DFT results

formula, symmetry, system, theory, tensile surface stress averaged over directions [N/m]
NdRh3Si2, Imma, "(101) surface, ending in half a plane of Rh over 2 Si", r2SCAN, 1.8
La2Pt3CuSi4, P-4m2, "(112) surface, ending in PtSi over La2PtCuSi2", r2SCAN, 1.0
Pt2GaSn, P21/m, "(001) surface, ending in Sn over 2 Pt", r2SCAN, 0.5
YFe2B2, I4/mmm, "(103) surface, ending in Fe over B", r2SCAN, 1.1
In2GeS4, "C2/m, #12", "(201) surface, outermost layer S, subsurface S and In", r2SCAN, -0.4
Te, "R-3, #148", "(02-21) surface, outermost layer Te, subsurface Te and Te", r2SCAN+rVV10, 0.4
BaIr2O6, P-31m, "(10-10) surface, ending in half a plane of Ir over half a plane of O, half a plane of O, half a plane of Ir and BaO2", r2SCAN, -0.2
GeV4S8, "I-4m2, #119", "(110) surface, outermost layer 2 S, subsurface 2 S and 2 V", r2SCAN, 1.2